DFT results

| crystal | space group | case | functional | result |
|---|---|---|---|---|
| B2Ru3Th | #191 | (11-21) facet | PET-MAD | ΔE_ads of undissociated N2 (relaxed and computed with an ML potential) -1.30 eV; MLIP energy of adjacent coadsorbed N2 fragments (MLIP-relaxed structures) -2.15 eV |
| NdPtSi | #109 | (112) facet | PET-MAD | ΔE_ads of undissociated N2 (relaxed and computed with an ML potential) -0.45 eV |